| Crystal | Symmetry | Case | Theory | Remark | Result |
|---|---|---|---|---|---|
| AlB$_3$N$_4$ | #12 | biaxial ε$_∥$ = -0.5%, (001) plane | r²SCAN+rVV10 | doubtful: the cell may not be fully relaxed | volume 8.9 Å^3/atom |
| merenskyite (PdTe$_2$) | - | - | DFT-PBEsol | - | lowest optical phonon frequency at Γ (imaginary shown as negative) 75.55 cm⁻¹ |
| Ga$_2$CuIn | #123 | - | DFT-PBEsol | - | volume 17.4 Å^3/atom |
| VWSi$_4$ | #65 | ε_[100] = -0.5%, uniaxial | DFT (LDA) | - | D(E) averaged from about 0.2 eV below to about 0.2 eV above E$_F$ 0.323 states/eV per atom |
| Sc$_5$In$_2$N$_7$ | #12 | biaxial ε$_∥$ = -1.5%, (001) plane | DFT (r2SCAN) | - | unit-cell edge length a 13.85 Å; unit-cell parameter b 3.183 Å; c-axis lattice parameter 7.892 Å; density ρ 5.665 g/cm^3; mean nearest-neighbour distance 2.228 Å; minimum first-shell distance around N 2.217 Å |
| Ba$_2$OsCdC$_6$ | #225 | - | DFT-PBE | doubtful: it includes the strain energy of another functional's geometry | ΔE$_f$ 1.68 eV per atom |
| SnGeSi$_4$N$_8$ | #6 | ε_[100] = -1.2%, uniaxial | DFT-PBE | - | effective mass of electrons 0.42 m_e |
| MgZnSe2 | P3m1 | - | DFT (LDA) | - | lowest optical phonon frequency at Γ (imaginary shown as negative) 37.80 cm⁻¹ |